First-principles data

* bare AlN(10-10) surface, surface Al atom (bonded to H and 3 N; 0.1 Å above the adsorbate-free surface's top heavy atom) beside reacted GeH4 (split into GeH3 (on N) and H (on Al)), coverage 1.08 per nm²: r2SCAN ΔSCF on r2SCAN+rVV10 geometries (remark: its lab check passed, but had no case like this; other products may be lower) core-level Al 2p3/2 binding-energy shift (relative to the substrate's own line) 0.41 eV, initial-state part of the Al 2p3/2 shift (relative to the substrate's own line) 0.23 eV, final-state (screening) part of the Al 2p3/2 shift (relative to the substrate's own line) 0.18 eV
* hydroxylated α-Al2O3(0001) surface with 15.3 bridging OH groups per nm², Al atom (in CH3AlClO3; bonded to C and Cl, and to 3 O of the surface) of the adsorbed product of the step O-AlMeCl* + O3 → O-AlCl(CH2-OOOH)* (earlier: AlMe2Cl monomer binds at O-H and loses Me as CH4), coverage 0.73 per nm²: r2SCAN ΔSCF on r2SCAN+rVV10 geometries (remark: not checked against measurements; the product may have lower forms) core-level Al 2p3/2 binding-energy shift (relative to Al bonded to 2 C and Cl in gaseous AlMe2Cl) -2.44 eV, initial-state part of the Al 2p3/2 shift (relative to Al bonded to 2 C and Cl in gaseous AlMe2Cl) -1.36 eV, final-state (screening) part of the Al 2p3/2 shift (relative to Al bonded to 2 C and Cl in gaseous AlMe2Cl) -1.08 eV